| crystal | symmetry | system | functional | result |
|---|---|---|---|---|
| InBa2O3I | #129 | - | DFT-r2SCAN | total magnetic moment per atom 0.0 μB/atom |
| CuLa16O16Se3S8 | #8 | - | DFT-r2SCAN | formation energy -3.1 eV/atom |
| dihafnium sulfide (Hf2S) | #194 | - | RPA on RPBE's orbitals, for r²SCAN+rVV10's lowest face | surface energy γ (RPA) 1.62 J m-2 |
| Mg2BiO4 | #12 | - | DFT-r2SCAN | bulk modulus B 116 GPa |
| NiBa2O4 | #139 | - | DFT-r2SCAN | degree of elongation of the equilibrium particle shape 1; flatness of the minimum-surface-energy crystal shape 1.88; fraction of the Wulff shape covered by the predominant {hkl} family 50 %; weighted surface energy γ̄ (Wulff shape) 0.52 J m-2; formation energy E_f of 5 nm NPs -2.016 eV/atom |
| CdSbO2F | #11 | - | DFT-HSE06 | calculated E_gap 3.3 eV |
| Ba4CaCu2O9C | #38 | - | r²SCAN+U+rVV10 | elastic shear modulus 36 GPa; modulus of elasticity in tension 94 GPa |
| Ag2CdSiTe4 | I-4 | (211) surface | r²SCAN+rVV10 | specific surface energy 0.5 J m-2 |